Computed values

At the the study of doping limits (r2SCAN+rVV10, against HSE06's band edges) level, SnGe$_4$Si$_{11}$ (F$\bar{4}$3m, No. 216) shows a p-type Fermi level limit above E$_v$ of -1.46 eV and an E$_C$ − E$_F$ at the n-type doping limit of -0.78 eV.
According to r2SCAN meta-GGA, the scandium copper silicide Sc$_2$CuSi$_2$ (P4/mbm, No. 127) has a shear modulus G of 75 GPa and a tensile modulus of 184 GPa.
At the r2SCAN meta-GGA level, a (011) slab of calcium nickel silicide Ca$_2$NiSi$_3$ (C222$_1$, No. 20) (non-spin-polarized) shows an E$_{surf}$ of 1.00 J m⁻².
At the r2SCAN+U level, Ca$_8$Ni$_{15}$AlO$_{24}$(O$_2$)$_8$ (Pm, No. 6) shows a net magnetization of 0.02 μ_B/atom.
At the GGA-PBEsol level, the hafnium nitride Hf$_{11}$N$_{12}$ (P$\bar{3}$m1, No. 164) shows a crystal density of 13.32 g/cm3, a decomposition energy (negative if stable) of 85 meV atom⁻¹ and a density of states at the Fermi level of 0.23 per eV per atom.
According to r2SCAN meta-GGA, the cerium scandium antimonide CeScSb$_2$ (Fd$\bar{3}$m, No. 227) (remark: the magnetic order is undecided) has a highest magnetic moment on any atom of 1.01 μ_B, a saturation magnetization of 0.00 T, an abs((N_↑ − N_↓)/(N_↑ + N_↓)) at E$_F$ of 0.00 % and an E(lowest non-FM order) − E(FM) of -35 meV per magnetic atom.
At the GGA-PBEsol level, a (310) slab of sodium rhenium oxide NaReO$_3$ (Pm$\bar{3}$m, No. 221) shows an E$_{surf}$ of 1.15 J m⁻².
At the r2SCAN meta-GGA level, the (100) surface of ZnBeS2 (F-43m) shows an E$_{surf}$ of 0.87 J m⁻².
According to HSE06 hybrid DFT, the copper chromium iridium oxide Cu$_3$Cr$_2$IrO$_6$ (C2/m, No. 12) has a calculated band gap of 2.87 eV.
According to HSE06, as a correction to r2SCAN, the (101) surface of ZnHfTa2O8 (P2) (remark: a learned potential puts a cut that couldn't be used 0.22 J/m² lower) has an electron affinity (EA) from the HSE06 hybrid functional of 3.04 eV and an IP_HSE06 of 8.52 eV.
At the r2SCAN meta-GGA level, YAlO3 (Ia-3) shows an incompressibility of 170 GPa. In experiments on YAlO3 (GdFeO3-type perovskite, Pnma), the bulk modulus is 192 GPa (isothermal, from high-pressure compression).
According to r2SCAN+rVV10, pyrite-type CdS$_2$ has an incompressibility of 71 GPa.